Calculated properties

## MgO6SnY2 (R-3)
SevenNet-0 (machine-learned potential) results
lowest zone-centre optic mode frequency (negative when imaginary): 133.4 1/cm